{"compound": "HfTiMo2O10", "space_group": "P-1, no. 2", "system": "uniaxial strain ε = +0.8% along [001]", "method": "r2SCAN+rVV10", "computed band gap [eV]": 2.64}
{"compound": "Pt4NiAl2Ge3", "space_group": "Amm2, no. 38", "method": "HISS", "computed band gap [eV]": 0.00}